Calculated properties

formula; symmetry; functional; lattice constant a [angstrom]; calculated density [g cm⁻³]; average nearest-neighbor distance [angstrom]; shortest Ge–neighbor distance in the first coordination shell [angstrom]; d_max from Ge to its first coordination shell [angstrom]
VFeCoGe; F-43m; PBE; 5.761; 8.280; 2.495; 2.495; 2.495